Computed values

When Co2Ni2Cu3 in Imm2 (-1% uniaxial deformation along [001]) is calculated with MACE-MPA-0 (machine-learned potential), the volume is 11.3 Å³ per atom.